{"formula": "Sn₄Cu", "sg": "#125", "xc": "LDA", "formation energy [eV per atom]": 0.0}
{"formula": "Zn₅CuHf₆", "sg": "#71", "xc": "rev-vdW-DF2", "remark": "doubtful: it includes the strain energy of another functional's geometry", "formation energy [eV per atom]": -0.3}
{"formula": "GaInNSb", "sg": "#31", "xc": "LDA", "remark": "doubtful: it includes the strain energy of another functional's geometry", "formation energy [eV per atom]": 0.0}
{"formula": "Ge₃As₂P", "sg": "#12", "xc": "r2SCAN+D3(BJ)", "formation energy [eV per atom]": 0.0}
{"formula": "AlNiCeSi₃", "sg": "#63", "xc": "r2SCAN", "formation energy [eV per atom]": -0.5}
{"formula": "AgPt₂Te₃", "sg": "#164", "xc": "HSE06", "remark": "doubtful: it includes the strain energy of another functional's geometry", "formation energy [eV per atom]": -0.4}
{"formula": "Al₂Cu₅", "sg": "#166", "xc": "MACE-MPA-0 (machine-learned potential)", "formation energy [eV per atom]": -0.1}
{"formula": "PtSrSb₂", "sg": "#63", "xc": "PBEsol", "formation energy [eV per atom]": -0.8}
{"formula": "full-Heusler Ru₂TiSi", "xc": "r2SCAN", "formation energy [eV per atom]": -1.0}
{"formula": "Mg3CdPt6Si2", "sg": "R3m", "xc": "PBEsol", "formation energy [eV per atom]": -0.7}
{"formula": "HgMgTe₂", "sg": "#31", "xc": "mBEEF", "formation energy [eV per atom]": -0.6}
{"formula": "Sn₄AgPd", "sg": "#123", "xc": "rev-vdW-DF2", "remark": "doubtful: it includes the strain energy of another functional's geometry", "formation energy [eV per atom]": -0.1}
{"formula": "Ga₂NiRuCa", "sg": "#119", "xc": "PBEsol", "formation energy [eV per atom]": -0.4}
{"formula": "AgYS₂", "sg": "#113", "xc": "r2SCAN+SOC", "formation energy [eV per atom]": -1.6}
{"formula": "Ba3Y4O9", "sg": "R3", "xc": "PBEsol", "formation energy [eV per atom]": -3.3}
{"formula": "GaCo₂Ge", "sg": "#225", "xc": "SevenNet-0 (machine-learned potential)", "formation energy [eV per atom]": -0.2}